monoclinic V9S11 in C2/m, #12 / r²SCAN / crystallographic density Dx: 3.77 g/cc / ΔE vs. competing phases: 84 meV per atom / E_coh per atom: 4.95 eV/atom
tetragonal lithium tungstate in I-42d, #122 / r²SCAN / crystallographic density Dx: 4.95 g/cc / ΔE vs. competing phases: 18 meV per atom / E_coh per atom: 5.62 eV/atom
Ag4WS5 in I-4 / r2SCAN+rVV10 / crystallographic density Dx: 5.84 g/cc / ΔE vs. competing phases: 115 meV per atom / E_coh per atom: 3.88 eV/atom
monoclinic Sr2ZrTi2O8 in C2, #5 / r²SCAN / crystallographic density Dx: 4.97 g/cc / E_coh per atom: 6.63 eV/atom
MoGe2 in P6222 / r²SCAN / crystallographic density Dx: 8.88 g/cc / ΔE vs. competing phases: 93 meV per atom / E_coh per atom: 4.51 eV/atom / DOS at the Fermi level: 0.07 per eV per atom [experiment: MoGe2 (β, MoSi2 type, I4/mmm): density 8.91 g/cm³ (calculated from X-ray cell)]
hexagonal ScBeAlSiC3 in P6_3mc, #186 / r²SCAN / crystallographic density Dx: 3.31 g/cc / ΔE vs. competing phases: 121 meV per atom / E_coh per atom: 5.91 eV/atom
monoclinic In3AsSe3 in Cm, #8 / r2SCAN+rVV10 / crystallographic density Dx: 5.33 g/cc / ΔE vs. competing phases: 18 meV per atom / E_coh per atom: 3.30 eV/atom
Zr5ZnGe3 in P63/mcm / DFT-LDA / crystallographic density Dx: 7.63 g/cc / ΔE vs. competing phases: 24 meV per atom / DOS at the Fermi level: 0.63 per eV per atom
orthorhombic CuAl2O3(OH) in Pmn2_1, #31 / r2SCAN+D4 / crystallographic density Dx: 4.32 g/cc / ΔE vs. competing phases: 17 meV per atom
cubic ScRh2Ga in Fm-3m, #225 / r²SCAN / crystallographic density Dx: 9.00 g/cc / ΔE vs. competing phases: -50 meV per atom / E_coh per atom: 5.47 eV/atom / DOS at the Fermi level: 0.13 per eV per atom
ThZr2 in P6/mmm / r²SCAN / crystallographic density Dx: 8.51 g/cc / ΔE vs. competing phases: 122 meV per atom / E_coh per atom: 5.65 eV/atom / DOS at the Fermi level: 0.83 per eV per atom
Na2In2SiSe6 in Cc / r2SCAN+rVV10 / crystallographic density Dx: 4.20 g/cc / ΔE vs. competing phases: -12 meV per atom / E_coh per atom: 3.48 eV/atom
tetragonal CaZr2N3 in I4/mmm, #139 / GGA-PBEsol / crystallographic density Dx: 5.94 g/cc / ΔE vs. competing phases: 100 meV per atom / DOS at the Fermi level: 0.19 per eV per atom
tetragonal Sc3ZrAs4 in P4/mmm, #123 / r²SCAN / crystallographic density Dx: 5.35 g/cc / ΔE vs. competing phases: 6 meV per atom / E_coh per atom: 5.19 eV/atom / DOS at the Fermi level: 0.25 per eV per atom
monoclinic V2O3(SO4)2 in C2, #5, no spin / r2SCAN+rVV10 / crystallographic density Dx: 3.21 g/cc / E_coh per atom: 5.00 eV/atom
monoclinic TlBa6Lu2Ta3O18 in C2/m, #12 / r²SCAN / crystallographic density Dx: 8.24 g/cc / ΔE vs. competing phases: -1 meV per atom / E_coh per atom: 6.45 eV/atom
LiAl6Sb6I in Pmn21 / r2SCAN+rVV10 / crystallographic density Dx: 4.12 g/cc / ΔE vs. competing phases: 42 meV per atom / E_coh per atom: 3.38 eV/atom
orthorhombic W9S16 in Cmcm, #63 / r2SCAN+rVV10 / crystallographic density Dx: 7.62 g/cc / ΔE vs. competing phases: 132 meV per atom / E_coh per atom: 5.74 eV/atom
monoclinic HfTe4 in P2_1/m, #11 / r2SCAN+rVV10 / crystallographic density Dx: 6.90 g/cc / E_coh per atom: 3.91 eV/atom
monoclinic SrCa(O2)(OH)2 in C2/m, #12 / r²SCAN / crystallographic density Dx: 3.17 g/cc / ΔE vs. competing phases: 33 meV per atom / E_coh per atom: 4.50 eV/atom
triclinic BiCuS in P1, #1 / r²SCAN / crystallographic density Dx: 7.06 g/cc / ΔE vs. competing phases: 75 meV per atom / E_coh per atom: 3.21 eV/atom / DOS at the Fermi level: 0.09 per eV per atom
monoclinic Li7CuHf4O12 in P2, #3 / r²SCAN / crystallographic density Dx: 7.00 g/cc / ΔE vs. competing phases: 46 meV per atom / E_coh per atom: 5.96 eV/atom
rhombohedral Ce3Sc4N8 in R-3m, #166 / r²SCAN / crystallographic density Dx: 5.63 g/cc / ΔE vs. competing phases: 276 meV per atom / E_coh per atom: 6.05 eV/atom
orthorhombic NiPd2Hg2Al2 in Cmmm, #65 / r²SCAN / crystallographic density Dx: 10.86 g/cc / ΔE vs. competing phases: 29 meV per atom / E_coh per atom: 3.52 eV/atom / DOS at the Fermi level: 0.32 per eV per atom